Calculated properties

formula, case, theory, remark, "Hf 4f7/2 BE (vs. E_vac of the adsorbate-free surface, one-point calibration to experiment) [eV]"
"hydroxylated monoclinic HfO2(-111), with 2.3 terminal OH and 2.3 bridging OH per nm²", "surface Hf atom (bonded to 6 O, and to Cl of the adsorbate; 1.6 Å below the adsorbate-free surface's top heavy atom; one of 2 alike) beside intact adsorbed AlCl3, coverage 0.76 per nm²", PBEsol ΔSCF on r2SCAN+rVV10 geometries, "its lab check passed, but had no case like this; its calibration, in a metal, may not carry over; less sure for a transition metal in a compound", 21.17